Computed values

Crystal; Space group; Case; Theory; Remark; Result
non-crystalline Al2O3 layer over a non-crystalline InGaZnO4 underlayer; -; "Ga atom (bonded to 4 O at 1.76 to 1.92 Å; 5.9 Å from the defect's centre; 2.2 Å into the amorphous InGaZnO4 from the interface) at C on O's site with added H (charge +4; spin moment 1 μB; 0.4 Å into the amorphous InGaZnO4 from the interface) in a stack"; r2SCAN ΔSCF on HSE06 geometries; "atoms' shifts narrowly missed their lab check; one small model of the interface; the mean of any spin-split line; includes a wider rearrangement of the stack; atoms move off their sites; a lower structure may be missing"; Ga 2p XPS peak shift toward higher binding energy from the average position inside the amorphous InGaZnO4 before the defect is introduced 0.23 eV
gas-phase dissociative electron attachment e⁻ + ZrCp2Me2 → ZrCp2Me + CH3⁻; -; -; ωB97M-V//ωB97X-D3(BJ); not checked against measurements; thermochemical onset at 0 K 2.58 eV
bare Si(100), with buckled dimers (p(2×2)); -; "band of the umbrella of CH3 bonded to N (mixed with the antisymmetric deformation of CH3 bonded to Si; 2 modes per cell) at the reacting site after the step SiMe3(NMe2) → SiMe3* + NMe2*, 1.2 nm² cell"; GGA-PBEsol; "not checked against measurements; the product may have lower forms; rough, from few k-points"; sum of the two in-plane components of the infrared intensity per cell 45 km/mol
the gas-phase reaction ZnH(tBu) → ZnH + tBu; -; -; ωB97M(2)//PBE0-D3(BJ); the same calculation in ωB97M-V missed its lab check; BDE at 298 K 259.0 kJ mol⁻¹
(100) slab in vacuum with 9 cation layers cleaved from bulk rock-salt AlN (space group Fm-3m); -; clean surface; r2SCAN+rVV10; not checked against measurements; "surface energy per unit area (mean of both faces) 1.81 J/m^2; E − E_bulk(wurtzite, P63mc) 493.4 meV per cation; energy of the crystal that it was cut from relative to the bulk wurtzite (P63mc) phase 289.1 meV per cation; absolute vacuum-level difference between the two surfaces 0.00 eV"
amorphous SiO2 with a methylated surface, used as a model of SiOCH, having 2.8 Si-CH3 and 1.4 OH per square nanometer; -; inhibitor layer of butyl(dimethylamino)dimethylsilane (bound by SiMe2(nBu)(NMe2) + H* → SiC6H15* + C2H7N), supercell area of 1.45 nm²; ωB97M-V//r2SCAN+rVV10; "r2SCAN+rVV10 missed its lab check on layers' densities and losses; another form might fill its gaps; one patch of a glass that a learned potential made; the slab may have a lower form"; areal density at saturation (limit: no sites left, or further molecules bound more than 0.5 eV less strongly than the first) 0.7 molecules per nm²
gas-phase dissociative ionization e⁻ + SiMe2(NMe2) → SiMe(NMe2) + CH3⁺ + 2 e⁻; -; -; ωB97M-V//ωB97X-D3(BJ); not checked against measurements; thermochemical onset at 0 K 11.68 eV
Al3Sc; Pm-3m; interstitial S, most stable site, S next to 5 Al, host Al displaced off the lattice sites, S taken from S2 gas; r²SCAN; not checked against measurements; "solution energy without ZPE correction 1.48 eV; heat of solution with zero-point correction 1.49 eV"
CaNi4Sn2; No. 140; r2SCAN-optimized geometry; r2SCAN with spin–orbit coupling + Boltzmann transport with a constant relaxation time; "the same calculation in r2SCAN missed its lab check on Hall coefficients for a constant mean free path; so anisotropic that a polycrystal's value can lie far from the mean"; "ordinary R_H (B ∥ a, B → 0, 295 K) -0.031 ×10⁻¹⁰ m³/C; ordinary part of the weak-field Hall coefficient at 295 K for H//c (R_H < 0 if electron-like) -3.67 ×10⁻¹⁰ m³/C; orientation-averaged normal Hall coefficient at 295 K (low field, negative for n-type conduction) -1.24 ×10⁻¹⁰ m³/C"
pseudomorphic Co film on Rh(110); -; -; RPBE; the same calculation in r2SCAN+rVV10 missed its lab check on wetting; "ΔE_f (ML 1) per atom vs. unstrained bulk metal, negative for wetting 0.01 eV; ΔE per atom for adding monolayer 2 from unstrained bulk metal 0.28 eV; formation energy of the first monolayer per unit area, from the bulk metal and the bare substrate 0.02 J/m^2; cohesive energy per atom of the first monolayer on the substrate, including film–substrate bonding, vs. free atoms (positive = bound) 4.34 eV; overlayer-to-subsurface energy difference per atom, E_sub − E_surf, for the first ML capped by one substrate layer 0.10 eV"
initially unpassivated copper (111) surface with oxygen adsorbed to an areal density of 18.2 atoms/nm²; -; cell area 0.66 nm²; r2SCAN+rVV10; "a rebuilt layer, which a real surface needn't reach; r2SCAN+rVV10's magnetism here may be an artefact"; no. of broken back bonds (whole cell) 45
amorphous phase of In-Ga-Zn-O with 1:2:1 cation stoichiometry; -; "In atom (neighbours O at 2.13, 2.19, 2.28, 2.43 and 2.61 Å; nearest metal Ga at 2.98 Å; 2.55 Å from the defect) with the most spin in its sphere at an O vacancy holding one H (charge 0; as H on metal; the missing O was bonded to 3 In and 1 Ga; nearest metals Ga at 2.2 Å, In at 2.4 Å, In at 2.5 Å, In at 2.6 Å and Zn at 3.1 Å)"; r²SCAN; "a learned potential made the glass; it may ionize in a larger cell; this form is never the stable one in HSE06"; "s-like net spin within the atom's PAW radius 0.216 electrons; p contribution to the atom's net spin in its projector augmented-wave (PAW) sphere 0.051 electrons; d-projected spin population within the atomic PAW sphere -0.003 electrons"
N on O's site in amorphous In-Ga-Zn oxide (In:Ga:Zn = 3:1:2); -; at an O site originally bonded to In at 2.07 Å, In at 2.13 Å, In at 2.15 Å; HSE06 (relaxed in HSE06); "a learned potential made the glass; not checked against measurements, and a related check on crystals missed; one site in one model; includes a lasting rearrangement of the glass"; "donor ionization energy (+1/0) 0.58 eV; trap level E_t − E_v (+1/−1) 2.26 eV; trap level E_t − E_v (+1/0) 1.80 eV"
bare m-HfO2(-111) surface; -; ordered monolayer of the thiol C11H24OS (R-SH → RS* + H*, R = 11-hydroxyundecyl, H* on a surface anion); BEEF-vdW on rev-vdW-DF2 geometries; "this kind of calculation missed its lab check; at one density or more, protons moved, so the layer isn't quite the equation's product"; most favorable packing density by energy per molecule (2.29 or 4.58) 2.29 molecules/nm²
polar orthorhombic (Pca2_1) Hf0.5Zr0.5O2, Mg on 3.12% of cation sites, compensating O vacancies on 1.56% of O sites, uncompensated O vacancies on 3.12% of O sites; -; stress-free, one Zr16Hf15MgO61 SQS, monodomain, 1 = long axis, 3 = polarization direction with fluorite as the nonpolar reference; r2SCAN+rVV10; not checked against measurements; "elastic stiffness constant C44 79 GPa; elastic stiffness constant C55 80 GPa; elastic stiffness constant C66 116 GPa"
gaseous AlBr3; -; at 10 Pa with 100 Pa N2 as the bath gas; unimolecular rate theory on r2SCAN-D4//PBE0-D3(BJ); the same calculation in ωB97M-V missed its lab check on main-group rates; "log10 of the upper limit to the total single-step unimolecular decomposition rate in s⁻¹ at 100 °C -41.3; log10 of the upper limit to the total single-step unimolecular decomposition rate in s⁻¹ at 200 °C -29.9; log10 of the upper limit to the total single-step unimolecular decomposition rate in s⁻¹ at 300 °C -22.6; log10 of the upper limit to the total single-step unimolecular decomposition rate in s⁻¹ at 400 °C -17.4"
wet-etch step in which aqueous F⁻ breaks the Si-O bond of the SiO2 cluster model Si(OSiH3)(OH)2-OSiH3; -; 1 M etchant, 3 more waters treated explicitly, associative channel; PBE0-D3(BJ)/SMD//B3LYP-D4; "this method missed its lab check; the change with temperature is unreliable"; log10(k_Eyring/s⁻¹) per bond at 80 °C with 1 mol/L etchant 1.1
gas-phase reaction Zr(MeCp)2Me(OMe) + HF → Zr(MeCp)MeF(OMe) + MeCpH; -; -; transition-state theory on CCSD(T)//PBE0-D3(BJ); "not checked against measurements; the barrier from the reactants' complex may be much higher"; "log10 of the pseudo-first-order rate coefficient (s⁻¹) at 200 °C under 100 Pa of the co-reactant -4.4; log10 of the pseudo-first-order rate coefficient (s⁻¹) at 300 °C under 100 Pa of the co-reactant -3.2; log10 of the pseudo-first-order rate coefficient (s⁻¹) at 400 °C under 100 Pa of the co-reactant -2.4"
indium zinc oxide (amorphous, 1 In per 1 Zn); -; "O atom (bonded to 4 In; 2.77 Å from the defect) at interstitial H (charge -1; as H on metal; nearest metals In at 1.7 Å, In at 1.9 Å, In at 2.7 Å, In at 2.8 Å and In at 3.4 Å)"; LAK on r2SCAN geometries; "such values missed their lab check; a learned potential made the glass; usually not the lowest form at this charge"; nuclear quadrupole coupling constant C_Q of ¹⁷O 1.90 MHz
bixbyite yttrium oxide; -; Zr replacing Y, most favourable atomic arrangement for each defect charge; DD-r2SCAN; "its two charges lie on unlike sites or axes; not checked against measurements"; "acceptor ionization energy (0/−1) 6.23 eV; d(E_T − E_V)/dp, 0/-1 level 28 meV/GPa; d(E_C − E_T)/dp, 0/-1 level 1 meV/GPa"
4H-SiC; P63mc; Co migration by the interstitial mechanism, path: the lowest for long-range travel within one plane, charge +1; r²SCAN; "the supercell may bias an open shell's anisotropy; not checked against measurements"; "migration barrier at a hydrostatic volumetric strain of -1.5% 2.138 eV; migration barrier at a hydrostatic volumetric strain of +1.5% 1.876 eV; migration energy at +2% biaxial strain in the (001) plane 1.758 eV; diffusion barrier for the most favourable orientation under uniaxial [100] loading, strain -1% 1.980 eV; diffusion barrier for the most favourable orientation under uniaxial [100] loading, strain +1% 1.908 eV"
SiH3N(CH3)2 adsorbed on Co/Si-terminated CoSi(100); -; -; rev-vdW-DF2; some starts fell apart, so it may be short-lived; largest Si-H bond length inside the adsorbate 1.81 Å
elementary step CH3CH(CH3)NH2* → CH3CH(CH3)NH* + H* at the Al/Ni-terminated (110) surface of NiAl; -; -; rev-vdW-DF2; this method missed its lab check; "barrier height from the adsorbed reactant to the transition state 1.07 eV; E_TS relative to the gas-phase reactant -0.08 eV"
conversion of adsorbed NbBr5 and adsorbed SiH3 into adsorbed NbBr4 and adsorbed SiH3Br on Si-terminated NbSi2(10-12); -; -; harmonic transition-state theory on RPBE//rev-vdW-DF2; "the surface itself rearranges; the barrier may be too low, as DFT didn't follow the whole path"; "log10 of the forward rate constant in site⁻¹ s⁻¹ at 200 °C and unit coverages 1.1; log10 of the forward rate constant in site⁻¹ s⁻¹ at 300 °C and unit coverages 3.2; log10 of the forward rate constant in site⁻¹ s⁻¹ at 400 °C and unit coverages 4.6; log10 of the reverse rate constant in s⁻¹ at 300 °C, per site at unit coverages -0.7"